Compound & Functional & Energy relative to the Amm2 structure [meV/atom] \\
\hline
tetragonal perovskite barium metatitanate & SevenNet-0 (machine-learned potential) & 1.12 \\